Computed values

Compound  Space group  Functional  Result
CdInSbTe  R3m, no. 160  r2SCAN with spin-orbit coupling  linear coefficient of the conduction edge's spin splitting in r2SCAN 1.17 eV Å; share of Rashba's pattern in the conduction edge's spins in r2SCAN 100 %; share of the conduction edge's spins on one axis in r2SCAN 50 %; overall share of the conduction edge's spins on one axis in r2SCAN 50 %; valley splitting of the valence edge in r2SCAN 0.000 meV
BeCdSi₂As₄  I4̄, no. 82  r2SCAN with spin-orbit coupling  linear coefficient of the conduction edge's spin splitting in r2SCAN 0.04 eV Å; share of Rashba's pattern in the conduction edge's spins in r2SCAN 0.00 %; valley splitting of the valence edge in r2SCAN 0.000 meV
rocksalt strontium telluride  Fm3̄m, no. 225  r2SCAN with spin-orbit coupling  linear coefficient of the conduction edge's spin splitting in r2SCAN 0.00 eV Å; share of Rashba's pattern in the conduction edge's spins in r2SCAN 0.00 %; valley splitting of the valence edge in r2SCAN 0.000 meV
AgCuZnSiTe4  I-4  r2SCAN with spin-orbit coupling  linear coefficient of the conduction edge's spin splitting in r2SCAN 0.12 eV Å; share of Rashba's pattern in the conduction edge's spins in r2SCAN 0.00 %; share of the conduction edge's spins on one axis in r2SCAN 50 %; overall share of the conduction edge's spins on one axis in r2SCAN 50 %; valley splitting of the valence edge in r2SCAN 0.000 meV